Computed values

- wurtzite-derived Mg2SbN3: derived from HSE06, and from the study of doping limits (r2SCAN+rVV10, against HSE06's band edges) energy difference between the n-type and p-type doping limits 2.50 eV
- BaAuGa (P213), (100) surface: r2SCAN+rVV10 E_vac − EF 2.84 eV
- Y4AlN3 (No. 194): r2SCAN+rVV10 bulk modulus B0 122 GPa
- InNb16V15O80 (No. 8): HSE theoretical band gap 0.00 eV